1. Al16Ca3Mg (Pm): GGA-PBEsol avg. 1NN shell distance (Al site) 2.745 Å
2. Al5As2N3 (C2): r²SCAN avg. 1NN shell distance (Al site) 1.955 Å
3. Al6STe2 (C2/m): GGA-PBEsol avg. 1NN shell distance (Al site) 2.887 Å
4. Al4LaO9Sc (Cm): GGA-PBEsol avg. 1NN shell distance (Al site) 2.098 Å